Compound  System  Method  Remark  XPS chemical shift ΔE_b of the In 3d level relative to its mean in the defect-free film [eV]
low-density amorphous InGaZnO4 (5.53 g/cm³)  In atom (with a share of the trapped electrons; neighbours O at 2.12, 2.20 and 2.20 Å; nearest metal In at 2.88 Å; 5.23 Å from the defect) at interstitial H (charge -1; as a hydroxyl; nearest metals In at 2.5 Å, Ga at 2.5 Å, Ga at 2.6 Å, Zn at 2.6 Å and In at 3.1 Å)  r2SCAN ΔSCF  not checked against measurements; a learned potential made the glass; metals trap two of the electrons, and in HSE06 such forms are almost never as stable as charge +1; includes a lasting rearrangement of the glass; without the cell's charged background, about 0.2 eV higher per unit of positive charge  -0.37